Calculated properties

rhombohedral Nb3Mo3PbGe (R3), +3% [0001] uniaxial strain; r2SCAN meta-GGA; mean lateral strain ε_lat: -0.904 %
TaNb2Co8Al (R3m), +1% uniaxial strain along [0001]; DFT (PBEsol); mean lateral strain ε_lat: -0.269 %
Y3RuSn3Ge2 (P-62m), +1.5% uniaxial strain along [1-100]; r2SCAN meta-GGA; mean lateral strain ε_lat: -0.901 %
trigonal KNaPH (P3m1), +1.5% [11-20] uniaxial strain; HSE06 hybrid DFT; mean lateral strain ε_lat: -0.327 %
rhombohedral Fe4CoIn2 (R-3m), +0.75% [0001] uniaxial strain; DFT (PBEsol); mean lateral strain ε_lat: -0.199 %
rhombohedral phosphorus (R-3m), +2.4% [0001] uniaxial strain; HSE06+D3; mean lateral strain ε_lat: -0.140 %
tetragonal YbNi2Ge2 (I4/mmm), -1.5% [001] uniaxial strain; r2SCAN meta-GGA; mean lateral strain ε_lat: 0.547 %
tetragonal NbW4Mo5 (P4/mmm), +2% [001] uniaxial strain; r2SCAN meta-GGA; mean lateral strain ε_lat: -0.463 %
rhombohedral CdBi2S4 (R-3m), -1.5% [1-100] uniaxial strain; HSE06+D3; mean lateral strain ε_lat: 0.513 %
trigonal ordered In0.25Ga0.75Sb0.5As0.5 (P3m1), +3.6% [1-100] uniaxial strain; r2SCAN meta-GGA; mean lateral strain ε_lat: -0.841 %
tetragonal Ga5Al2Sb7 (I-4m2), +2.4% [001] uniaxial strain; HSE06 hybrid DFT; mean lateral strain ε_lat: -0.710 %
tetragonal Nb2TiMo (P4/mmm), -0.5% [001] uniaxial strain; r2SCAN meta-GGA; mean lateral strain ε_lat: 0.154 %
tetragonal Ru2NiAl3 (P4/mmm), +1.6% [001] uniaxial strain; r2SCAN meta-GGA; mean lateral strain ε_lat: -0.463 %
rhombohedral Pb2ScBiO6 (R-3), -0.75% [0001] uniaxial strain; HSE06 hybrid DFT; mean lateral strain ε_lat: 0.140 %
rhombohedral CdAl4Sb4Se (R3m), -1.2% [11-20] uniaxial strain; HSE06 hybrid DFT; mean lateral strain ε_lat: 0.299 %
hexagonal Sc3As2Se (P6_3/mmc), +3% [0001] uniaxial strain; r2SCAN meta-GGA; mean lateral strain ε_lat: -0.752 %
tetragonal In2CS (I-42d), +1.5% [110] uniaxial strain; HSE06 hybrid DFT; mean lateral strain ε_lat: -0.456 %
tetragonal Np2Rh2Sn (P4/mbm), +2% [001] uniaxial strain; DFT (PBEsol); mean lateral strain ε_lat: -0.814 %
orthorhombic PbGe2Si5 (Pmm2), +2.4% [001] uniaxial strain; r2SCAN meta-GGA; mean lateral strain ε_lat: -0.684 %
trigonal Ti3MoAl2 (P-3m1), +0.75% [0001] uniaxial strain; r2SCAN meta-GGA; mean lateral strain ε_lat: -0.141 %
trigonal MgZn2O3 (P3m1), -1.2% [11-20] uniaxial strain; r2SCAN meta-GGA; mean lateral strain ε_lat: 0.429 %
tetragonal Ba2CdN2 (I4/mmm), -0.5% [110] uniaxial strain; r2SCAN meta-GGA; mean lateral strain ε_lat: 0.098 %
rhombohedral FeCo5Pd (R3m), -2.4% [11-20] uniaxial strain; DFT (PBEsol); mean lateral strain ε_lat: 0.742 %
trigonal W3S2Se4 (P3m1), +1.5% [11-20] uniaxial strain; HSE06+D3; mean lateral strain ε_lat: -0.249 %